When an N DB with three Ga back bonds near the Si3N4/GaN interfaces on the polar faces (1.0 Å into the GaN from interface 2, the N face, (000-1), of GaN against Si3N4, total charge +1, reaction: N-H + H on an anion → bare N + H2) is calculated with hybrid DFT (HSE06) (remark: one path at one site in one model; the bonds that change differ from those named; the H2 is bound to the site; a doubtful saddle; no saddle lies above both ends; more than one step, with one saddle converged; a lower spin state wasn't relaxed; not checked against measurements), the transition-state energy relative to an isolated neutral dangling bond, gas-phase H2 and a hole at the valence-band maximum of GaN is -0.61 eV.
We ran DFT (r2SCAN) on the Ru-Al compound RuAl (space group Pm-3m, no. 221) and found that its Bader charge of Al (on the site beside 8 Ru and 6 Al) is 2.05 e and its Bader charge of Ru (on the site beside 8 Al and 6 Ru) is -2.05 e.
We ran transition-state theory with Eckart tunneling on r2SCAN-D4//ωB97X-D3(BJ) on the addition reaction Nb((CH3)3CN)(N(CH3)2)3(g) + NH3(g) → Nb((CH3)3CNH)(N(CH3)2)3(NH2)(g) (remark: not checked against measurements; may be far slower at low pressure) and found that its log10 k_HPL at 100 °C (k in cm³/molecule/s) is -21.6, its log10 k_HPL at 200 °C (k in cm³/molecule/s) is -20.0, its log10 k_HPL at 300 °C (k in cm³/molecule/s) is -18.8 and its log10 k_HPL at 400 °C (k in cm³/molecule/s) is -17.9.
When Ru(chd) adsorbed on Ru/Si-terminated CsCl-type RuSi(110) (chd: 1,3-cyclohexadiene) is calculated with r2SCAN+rVV10//rev-vdW-DF2 (remark: the same calculation in rev-vdW-DF2 missed its lab check), the formation energy relative to Ru(s), CH4(g) and H2(g) is 6.43 eV.